DFT results

HSE06 run on C3H3InO6 [P63, no. 173], F atom occupying an O lattice site, site 6c at 0.02 0.58 0.76 (remark: further charges may be stable) finished: (+1/-1) charge transition level above the VBM = 3.98 eV, (+1/-1) charge transition level below the CBM = 2.82 eV
r²SCAN with HSE06 band edges run on CdSiAsP [Cc], interstitial H finished: (+1/-1) charge transition level above the VBM = 1.10 eV, (+1/-1) charge transition level below the CBM = 0.72 eV
HSE06 run on CuPN2 [I-42d], S on N's site finished: (+1/-1) charge transition level above the VBM = 2.38 eV, (+1/-1) charge transition level below the CBM = 0.90 eV
r²SCAN with HSE06 band edges run on strontium magnesium copper arsenide (Sr3Mg2Cu2As4) [P-3m1, no. 164], As vacancy, site 2d at 1/3 2/3 0.61 finished: (+1/0) charge transition level above the VBM = 0.86 eV, (+1/0) charge transition level below the CBM = 0.14 eV
r²SCAN+rVV10 with HSE06 band edges run on lanthanum selenide (LaSe2) [P21/c, no. 14], La vacancy (remark: further charges may be stable) finished: (0/-1) charge transition level above the VBM = 0.01 eV, (0/-1) charge transition level below the CBM = 0.67 eV, (-1/-2) charge transition level above the VBM = 0.03 eV, (-1/-2) charge transition level below the CBM = 0.65 eV, (-2/-3) charge transition level above the VBM = 0.06 eV, (-2/-3) charge transition level below the CBM = 0.62 eV
r²SCAN with HSE06 band edges run on Sr(OH)2 [Pnma], Li on Sr's site (remark: further charges may be stable) finished: (0/-1) charge transition level above the VBM = 1.82 eV, (0/-1) charge transition level below the CBM = 4.09 eV
DD-RSH-CAM run on Cd3TeS2 [Fdd2, no. 43], F atom occupying a Te lattice site finished: (+1/-1) charge transition level above the VBM = 1.96 eV, (+1/-1) charge transition level below the CBM = 0.13 eV
HSE06 run on 2H-AlN, Hf–vacancy complex (Hf_Al–V_N) finished: (0/-1) charge transition level above the VBM = 4.29 eV, (0/-1) charge transition level below the CBM = 1.31 eV, (-1/-2) charge transition level above the VBM = 4.85 eV, (-1/-2) charge transition level below the CBM = 0.75 eV